Calculated properties

Q: What does r²SCAN+rVV10 give for the etch step (*N)2(*NH)SiF + HF(g) + H2O(g) → (*N)2SiF2···*NH2 + H2O(g) (HF adding across the Si-N back bond (to *NH), with H2O as the proton's relay) on F/NH-terminated β-Si₃N₄(0001) (6.0 F/nm², 6.0 NH/nm²) (cell area 1.50 nm²)?
A: The Si-F distance at the transition state (a bond that the reaction forms) is 1.76 Å, the O-H distance at the transition state (a bond that the reaction forms) is 0.99 Å, the N-H distance at the transition state (a bond that the reaction forms) is 1.48 Å, the fluorine–hydrogen separation in the transition state for the bond that breaks is 1.71 angstrom, the oxygen–hydrogen separation in the transition state for the bond that breaks is 1.12 angstrom and the TS imag. freq. (lower limit) is 401 cm⁻¹.

Task: estimate the r²SCAN+rVV10//rev-vdW-DF2 result for the reaction CH4* → CH3* + H* on Ru(0001) precovered with 6.9 CH3 per nm² (1.02 nm² cell) (remark: not checked against measurements).
Answer: ΔE_rxn (species adsorbed separately) 0.12 eV

Task: estimate the scalar-relativistic CCSD(T) result for a single gas-phase pair of neutral Cl and Br atoms (vs. Ecm, classical scattering on the repulsive part of V(r), lowest state found) (remark: not checked against measurements).
Answer: momentum-transfer cross section at 100 eV 3.90 Å², momentum-transfer cross section at 300 eV 2.31 Å² and momentum-transfer cross section at 1000 eV 1.11 Å²

Task: estimate the PBEsol on HSE06 geometries result for a complex of O on the N site and a F interstitial defect in gallium nitride (charge +1, spin 1/2, about C1 symmetry, nucleus: Ga with 4 N at 1.89 to 1.95 Å, 1.89 Å from the atom with the most spin) (remark: this charge is never the stable one; the isotropic part lacks core polarization).
Answer: A_iso(⁶⁹Ga) -88.6 MHz and axial hyperfine coupling constant b of ⁶⁹Ga (with A∥ = a + 2b) 1.88 MHz

Q: What does PBEsol on HSE06 geometries give for a complex of Ga on the Si site and P on the Si site in α-quartz silica (-1 charge state, S = 1/2, symmetry close to C1) (remark: this charge is never the stable one)?
A: The total net spin on gallium atoms is 0.00 electrons, the total net spin on oxygen atoms is 0.49 electrons, the total net spin on phosphorus atoms is 0.49 electrons and the total net spin on silicon atoms is 0.02 electrons.

Task: estimate the B2GP-PLYP-D3(BJ)//ωB97X-D3(BJ) result for the gas-phase dissociation HfCl3(SMe) → HfCl2(SMe) + Cl (remark: not checked against measurements).
Answer: bond dissociation energy at 0 K 5.36 eV

Task: estimate the ωB97M(2)//PBE0-D3(BJ) result for the gas-phase reaction TiI4 + HF → TiFI3 + HI (remark: not checked against measurements; the barrier from the reactants' complex may be much higher).
Answer: ΔH^‡ at 298 K for one step, referenced to isolated reactants 50.3 kJ/mol

Task: estimate the ωB97M-V//r²SCAN+rVV10 result for the reaction O-H* + MoO2Cl2 → O-MoO2Cl* + HCl at a full inhibitor layer of (dimethylamino)trimethylsilane (bound by SiMe3(NMe2) + H* → SiC3H9* + C2H7N; 2.7 per nm²) on amorphous MoO₃ surface bearing 4.1 OH groups per square nanometer, a model of the native oxide on Mo metal (surface cell area 1.46 nm²) (remark: not checked against measurements; a surface atom is drawn up, over an unknown barrier; from a constrained structure, not a true saddle; one patch of a glass that a learned potential made; the products lie above the transition state).
Answer: ETS relative to the separated reactants -0.07 eV and inhibitor-induced shift in transition-state energy (inhibited minus uninhibited surface, each at its best site) -0.39 eV

Q: What does DFT-r2SCAN give for a Zn atom (bonded to 4 O at 1.96 to 2.03 Å) (the lower in coupling of 2 such) in non-crystalline In-Zn oxide of metal composition In:Zn = 1:3 (quenched, defect-free, sample ID 4) (remark: such values missed their lab check; a learned potential made the glass)?
A: The C_Q (e²qQ/h) of ⁶⁷Zn is 9.2 MHz and the EFG tensor asymmetry is 0.61.

Task: estimate the detailed balance with unit sticking on r²SCAN+rVV10//rev-vdW-DF2 result for HiPr-amd adsorbed on Si-terminated NiSi2(111) (HiPr-amd: N,N'-diisopropylacetamidine) (remark: the same calculation in rev-vdW-DF2 missed its lab check on binding energies).
Answer: log10 k_des(200 °C) in s⁻¹ 3.3, log10 k_des(300 °C) in s⁻¹ 6.1 and log10 k_des(400 °C) in s⁻¹ 8.0

Task: estimate the ωB97M-V/SMD//B3LYP-D4 result for the aqueous cleavage of the Si-Si bond of SiH(OH)2-SiH3 (a cluster model of silicon) by OH⁻ (3 further explicit waters, etchant at 1 mol/L, associative path) (remark: this method missed its lab check).
Answer: ΔG‡ component at 25 °C from the electronic energy in vacuum 31.0 kJ/mol, continuum solvation component of the Gibbs free energy barrier at 25 °C 8.4 kJ/mol, ZPE correction to the activation free energy at 25 °C -2.8 kJ/mol, thermal enthalpy component of the free energy barrier at 25 °C -1.5 kJ/mol and entropic component of the activation free energy (−TΔS, 25 °C) 3.2 kJ/mol

Task: estimate the PBEsol ΔSCF on r²SCAN+rVV10 geometries result for a C atom (bonded to 3 H and C; one of 2 alike) of intact adsorbed SiH3(NEt2) on bare CoSi2(111), ending in a Si-Co-Si trilayer (coverage 0.91 per nm²) (remark: not checked against measurements; at best metastable, as a reacted form is lower).
Answer: core-level C 1s binding-energy shift (relative to C bonded to 3 H and C in gaseous SiH3(NEt2), after adding the adsorbate-free surface's work function) -0.48 eV